Simulation summary

Ag2AlGaTe4 (#82) by DFT-r2SCAN => energy of formation -0.39 eV/atom
strontium iron niobate (Sr2FeNbO6) (#123) by DFT-PBEsol => energy of formation -2.62 eV/atom